Simulation summary

* Si2H6 adsorbed on Si-terminated C54-TiSi2(111) precovered with 10.3 CH3 per nm², 1.36 nm² cell: RPBE//rev-vdW-DF2 (remark: the same calculation in rev-vdW-DF2 missed its lab check on clean surfaces; the surface itself rearranges; the layer rearranges into a lower form than its reference; an adsorbed state may be short-lived; the layer has a lower arrangement that the search missed; may include a further rebuilding of the surface) ΔE_ads (negative for stable adsorption) 0.18 eV
* α-GaN, Ga monovacancy next to Zn on the Ga site, charge -1, spin 3/2, about C1 symmetry, nucleus: N with 2 Ga at 1.90 Å and 1 Zn at 1.97 Å, with the most spin: HSE06 ¹⁴N principal hyperfine coupling constant (smallest in magnitude) -0.70 MHz, ¹⁴N HFC principal value Aii (second largest in magnitude) -0.80 MHz, largest-magnitude principal value of the ¹⁴N hyperfine tensor 37.0 MHz, core-polarization contribution to the ¹⁴N isotropic hyperfine coupling constant -13.0 MHz
* MoBr4* dissociation to MoBr3* + Br* on Al/Mo(110) with 14.3 Al atoms/nm², 1.12 nm² cell: optB88-vdW//rev-vdW-DF2 (remark: the same calculation in rev-vdW-DF2 missed its lab check on clean surfaces' barriers; it may split as it lands) energy barrier for the surface reaction from the adsorbed initial state 0.14 eV
* transition state of the gas-phase protolysis TaH3Cp2 + HCl → TaH3CpCl + CpH, singlet path: ωB97X-D3(BJ) abs(ν_imag) 88 cm-1, Hirshfeld charge of the first reactant fragment 0.47 e
* amorphous Ga-Zn oxide (Ga:Zn = 2:1), Ga atom (bonded to 4 O; 3.07 Å from the defect) (the higher in coupling of 2 such) at an O vacancy (charge +2; the missing O was bonded to 2 Ga and 1 Zn; nearest metals Ga at 1.8 Å, Zn at 2.3 Å, Ga at 2.4 Å, Ga at 3.1 Å and Ga at 3.1 Å): r2SCAN (remark: such values missed their lab check; a learned potential made the glass; the sign means little, as η is near 1) ⁷¹Ga quadrupole coupling constant (C_Q) 8.3 MHz, quadrupole asymmetry parameter η 0.99
* Ge(111), with one H on each top Ge atom, after replacing 2.4 H per nm² by F, reaction H(surface) + 1/2 F2(g) → F(surface) + 1/2 H2(g), 1.25 nm² cell: HSE06//r2SCAN+rVV10 (remark: r2SCAN+rVV10 missed its lab check on metals) avg. reaction energy, zero to current coverage -3.11 eV
* P-4m2 phase of Si3Ge with arsenic substituted for 0.521% of its silicon atoms (1.9×10²⁰ dopants per cm³), ordered alloy, periodic array of neutral dopants, site beside 2 Si and 2 Ge, at the undoped r2SCAN lattice, site symmetry mm2, no spin-orbit coupling: r2SCAN (remark: not checked against measurements; another form is close in energy, and other methods may prefer it; the sampled k-points may miss some valleys) EF − EC 0.220 eV
* Cl_i in a-In-Zn-O (In:Zn = 2:1), at a site where it rests at charge -1 as a chloride ion, with Cl bonded to Zn at 2.51 Å, In at 2.63 Å, In at 2.71 Å, Fermi level at the conduction band minimum, against ½Cl2: HSE06 (remark: a learned potential made the glass; not checked against measurements; one site in one model) defect formation energy, q = -1 -0.38 eV
* bare β-Ga2O3(010), surface Ga atom (bonded to 3 O, and to Cl of the adsorbate; level with the adsorbate-free surface's top heavy atom) beside intact adsorbed MoO2Cl2, coverage 0.73 per nm²: r2SCAN on r2SCAN+rVV10 geometries (remark: the surface is metastable, as it has a lower form; at best metastable, as a reacted form is lower) Bader charge on Ga in the ground state 1.83 e, Q_Bader of Ga (final state, incl. core-hole charge) 2.19 e
* gaseous TiCl(NH2)3, name: triamidochlorotitanium: binary-encounter-Bethe (BEB) theory on G0W0 levels//ωB97X-D3(BJ) (remark: not checked against measurements) peak electron-impact TICS 16.3 Å², energy of the electron-impact ionisation cross-section maximum 74 eV
* monoclinic ZrO2, O monovacancy next to Sc on the Zr site, charge +2, spin 1/2, on the O site with 3 Zr at a mean 2.09 Å, about C1 symmetry, nucleus: Zr with 7 O at 2.05 to 2.36 Å, 2.36 Å from the atom with the most spin: HSE06 (remark: the isotropic part is numerically unsure by about 3 MHz; the isotropic part lacks core polarization) ⁹¹Zr principal hyperfine coupling constant of smallest magnitude 6.70 MHz, ⁹¹Zr hyperfine interaction tensor eigenvalue of second-largest magnitude 8.47 MHz, A(⁹¹Zr) principal value (largest in magnitude) 8.83 MHz
* As_In defect near the interface between HfO2 and In-terminated InAs(001), 6.7 Å into the InAs from interface 2, the lower cation-terminated (001) face of InAs against HfO2, at a site bonded to 4 As: HSE06 (remark: one site in one model; this method missed its lab check) effective Hubbard correlation energy U of the defect at charge +1 0.26 eV
* monoclinic HfO2 (space group P21/c), W on Hf's site next to a vacancy of Hf, net spin 1 μB at charge +1 and 0 μB at charge 0, in a metastable form at charge 0: HSE06 (remark: one charge is never the lowest (negative U); such values missed their lab check) spectral width of the emission at T = 0 K (e⁻ capture, initial q = +1) 0.58 eV
* borosilicate glass with an atomic ratio B:Si = 4:15 (modeled as Si30B8O72), one triplet O2 molecule, at one cell's bottleneck, in a ring of 7 Si, 3 B and 10 O atoms, centred 2.49 Å from the nearest atom of the undisturbed glass, closest contact O to O 2.65 Å: r2SCAN+rVV10 (remark: the glass is a bond-switching model; the search can miss sites where the gas takes an electron or reacts) hopping distance for the barrier crossing 5.1 Å, largest net atomic displacement in the glass network on barrier crossing 0.1 Å, ETS − E(shallower site) for that single hop at coarser settings 0.34 eV, activation energy for that single hop out of the deeper well (coarser computational settings) 0.40 eV
* silicon-rich amorphous SiN:H containing 13 at.% hydrogen (modeled as Si52N56H16), reaction Si-Si + H2 → Si-H + H-Si of one molecule with one Si-Si bond, at one 2.37 Å bond picked for a low product, with the attacked Si bonded to 3 N and 1 Si, and the leaving Si to 3 N and 1 Si at angles of 98°, 98° and 117° to the bond, with the molecule beside it, before it reacts: r2SCAN+rVV10 (remark: the glass is a bond-switching model) internuclear distance r(Si–Si), attacked atom to leaving atom 2.37 Å, d(Si–H) between the attacked atom and the attacking atom from the molecule 5.56 Å, distance between the attacking H of the molecule and the transferred H 0.75 Å, distance of the transferred hydrogen atom from the leaving silicon atom 3.69 Å
* Al0.67Sc0.33N in the NaCl (B1) structure containing 2.08% zinc and 2.08% silicon on the metal sites, stress-free, one quasi-random Al30Sc16SiZnN48 cell: r2SCAN+rVV10 (remark: this method missed its lab check) E − Ewz 123.5 meV per formula unit